Simulation summary

Compound	Symmetry	Theory	Remark	Mixing enthalpy with respect to P-3m1 Mg2Ga2Te2Se3 and P-3m1 Mg2Al2Te2Se3 [meV per atom]
ordered Mg2Al1.5Ga0.5Te2Se3	No. 8	HSE06+D3(BJ)	doubtful: it includes the strain energy of another functional's geometry	0.132